DFT results

compound & space group & system & lab value & theory & remark & result \\
\hline
hexagonal NbC & P63/mmc & spin-restricted & NbC (Fm-3m): shear modulus 182 GPa, Young's modulus 580 GPa & r²SCAN & - & modulus of rigidity 204 GPa; modulus of elasticity 502 GPa \\
Hf5C2 & P-3m1 & - & - & r²SCAN & - & magnetic moment per atom 0.00 μB/atom \\
triclinic NaLiCuOF2 & P1 & - & - & r²SCAN & - & volume per atom 10.4 Å³ per atom \\
orthorhombic ZrFe2Cu & Cmcm & - & - & r²SCAN & - & highest magnetic moment on any atom 2.63 μ_B; magnetic polarization J 0.85 T; abs((N_↑ − N_↓)/(N_↑ + N_↓)) at E_F 37 %; energy of the lowest non-ferromagnetic order relative to the ferromagnetic state 20 meV per magnetic atom \\
LiAg3Se2 & P-3m1 & - & - & HSE06 with spin-orbit coupling & - & magnitude of the HSE06 energy of the closest Weyl/Dirac node relative to the Fermi level 0.02 eV; Δk_W of the Weyl points nearest E_F (HSE06) 0.00 Å⁻¹; min. E_g on a sphere around the nearest Weyl/Dirac node (HSE06) 0.144 eV; log₁₀(n_e/cm⁻³) at room temperature from HSE06 18.6 \\
Rb2LiNbO4 & Cmc21 & - & - & HSE & - & calculated energy band gap 5.50 eV \\
GdZrO4 & Pbam & - & - & r²SCAN+rVV10 & - & magnetic moment per atom 0.00 μB/atom \\
monoclinic V2MoO8 & P21/m & - & - & HSE06+D3 & near a switch in D3 & bulk modulus K at the HSE06 level 59 GPa; elastic shear modulus μ at the HSE06 level 39 GPa; Young's modulus E from the HSE06 hybrid functional 97 GPa \\
Cu2SeO6 & P-1 & - & - & r²SCAN+rVV10 & - & density 4.91 g cm⁻³; ΔE vs. competing phases 32 meV atom⁻¹; cohesive energy (E_coh) 3.77 eV atom⁻¹ \\
Nb2FeCo2Sb3 & R3m & (0001) surface & - & r²SCAN & - & surface energy σ 0.21 J m⁻² \\
orthorhombic FeAlSi2 & Cmcm & - & - & r²SCAN & - & volume per atom 12.8 Å³ per atom \\
NbWB2 & I41md & - & - & HSE & - & calculated energy band gap 0.00 eV \\
trigonal MnIr3Ga2 & P-3m1 & - & - & r²SCAN & - & highest magnetic moment on any atom 3.83 μ_B; magnetic polarization J 0.00 T; abs((N_↑ − N_↓)/(N_↑ + N_↓)) at E_F 0.00 %; energy of the lowest non-ferromagnetic order relative to the ferromagnetic state -33 meV per magnetic atom \\
LaYCo2Ru2 & Imm2 & - & - & GGA-PBEsol & - & compression modulus 146 GPa \\
Au7Sn2C & P-3 & - & - & r²SCAN & - & volume per atom 20.2 Å³ per atom \\
chalcopyrite CuGaSe2 & - & - & - & r²SCAN+rVV10 & - & modulus of rigidity 32 GPa; modulus of elasticity 84 GPa \\